Calculated properties

When a substrate-free HfO₂ film with a thickness of 5 cation layers, cut parallel to the (111) plane of the polar Pca21 crystal (polar axis c, with 3 HCl taken up on each face per 45 Å² cell) is calculated with r2SCAN+rVV10 (remark: not checked against measurements), the mean metal–ligand bond distance ⟨d⟩ in metal layer 1 numbered from the positive polar face is 2.164 Å, the mean metal–ligand bond distance ⟨d⟩ in metal layer 2 numbered from the positive polar face is 2.131 Å, the mean metal–ligand bond distance ⟨d⟩ in metal layer 3 numbered from the positive polar face is 2.123 Å, the mean metal–ligand bond distance ⟨d⟩ in metal layer 4 numbered from the positive polar face is 2.114 Å and the mean metal–ligand bond distance ⟨d⟩ in metal layer 5 numbered from the positive polar face is 2.161 Å.
When a free-standing (011) film of 8 cation layers cut from polar orthorhombic (Pca21) Hf0.5Zr0.5O2 (polar axis c, Hf and Zr in alternate planes, 1×2 cell, with 3 × (OH⁻ added on the positive face and H⁺ added on the negative face) per 75 Å² cell) is calculated with r2SCAN+rVV10 (remark: not checked against measurements; it may have no barrier to the lower form; only metastable), the mean metal–ligand bond distance ⟨d⟩ in metal layer 1 numbered from the positive polar face is 2.085 Å, the mean metal–ligand bond distance ⟨d⟩ in metal layer 2 numbered from the positive polar face is 2.147 Å, the mean metal–ligand bond distance ⟨d⟩ in metal layer 3 numbered from the positive polar face is 2.146 Å, the mean metal–ligand bond distance ⟨d⟩ in metal layer 4 numbered from the positive polar face is 2.149 Å, the mean metal–ligand bond distance ⟨d⟩ in metal layer 5 numbered from the positive polar face is 2.146 Å and the mean metal–ligand bond distance ⟨d⟩ in metal layer 6 numbered from the positive polar face is 2.140 Å.
We ran r2SCAN+rVV10 on a free-standing (001) film of 4 cation layers cut from non-polar orthorhombic (Pbcn) ZrO2 (indexed on a 5.0 × 5.6 × 5.2 Å cell, bare) (remark: not checked against measurements; the Pbcn crystal isn't quite a minimum; the film left that phase as it relaxed, and what it became depends on the search) and found that its average nearest-neighbour bond length in cation plane 1 counted inwards from the surface (mean of upper and lower faces) is 2.056 Å and its average nearest-neighbour bond length in cation plane 2 counted inwards from the surface (mean of upper and lower faces) is 2.088 Å.
When the 10-cation-layer rutile (P42/mnm) TiO₂(001) slab in vacuum (2×2 cell, with 8 H2O taken up on each face per 84 Å² cell) is calculated with r2SCAN+rVV10 (remark: not checked against measurements), the average nearest-neighbour bond length in cation plane 1 counted inwards from the surface (mean of upper and lower faces) is 1.922 Å, the average nearest-neighbour bond length in cation plane 2 counted inwards from the surface (mean of upper and lower faces) is 1.948 Å, the average nearest-neighbour bond length in cation plane 3 counted inwards from the surface (mean of upper and lower faces) is 1.950 Å, the average nearest-neighbour bond length in cation plane 4 counted inwards from the surface (mean of upper and lower faces) is 1.952 Å and the average nearest-neighbour bond length in cation plane 5 counted inwards from the surface (mean of upper and lower faces) is 1.953 Å.
When a free-standing (001) film of 6 cation layers cut from β (C2/m) Ga2O3 (indexed on a 12.2 × 3.0 × 5.8 Å cell, 2×1 cell, with 1 H2O taken up on each face per 37 Å² cell) is calculated with r2SCAN+rVV10 (remark: not checked against measurements), the average nearest-neighbour bond length in cation plane 1 counted inwards from the surface (mean of upper and lower faces) is 1.945 Å, the average nearest-neighbour bond length in cation plane 2 counted inwards from the surface (mean of upper and lower faces) is 1.930 Å and the average nearest-neighbour bond length in cation plane 3 counted inwards from the surface (mean of upper and lower faces) is 1.930 Å.
When the 8-cation-layer free-standing (11-20) slab of hexagonal wurtzite ZnO (P63mc) (bare) is calculated with r2SCAN+rVV10 (remark: not checked against measurements), the average nearest-neighbour bond length in cation plane 1 counted inwards from the surface (mean of upper and lower faces) is 1.890 Å, the average nearest-neighbour bond length in cation plane 2 counted inwards from the surface (mean of upper and lower faces) is 1.967 Å, the average nearest-neighbour bond length in cation plane 3 counted inwards from the surface (mean of upper and lower faces) is 1.973 Å and the average nearest-neighbour bond length in cation plane 4 counted inwards from the surface (mean of upper and lower faces) is 1.970 Å.
We ran r2SCAN+rVV10 on a free-standing fluorite-type CeO₂ (Fm-3m) nanosheet with (100) faces and 6 cation layers (with 2 H2O taken up on each face per 29 Å² cell) (remark: not checked against measurements) and found that its average nearest-neighbour bond length in cation plane 1 counted inwards from the surface (mean of upper and lower faces) is 2.356 Å, its average nearest-neighbour bond length in cation plane 2 counted inwards from the surface (mean of upper and lower faces) is 2.347 Å and its average nearest-neighbour bond length in cation plane 3 counted inwards from the surface (mean of upper and lower faces) is 2.350 Å.
We ran r2SCAN+rVV10 on a free-standing (001) film of 6 cation layers cut from θ (C2/m) Al2O3 (indexed on a 11.8 × 2.9 × 5.6 Å cell, at +2% biaxial strain, bare) (remark: not checked against measurements) and found that its average nearest-neighbour bond length in cation plane 1 counted inwards from the surface (mean of upper and lower faces) is 1.762 Å, its average nearest-neighbour bond length in cation plane 2 counted inwards from the surface (mean of upper and lower faces) is 1.802 Å and its average nearest-neighbour bond length in cation plane 3 counted inwards from the surface (mean of upper and lower faces) is 1.860 Å.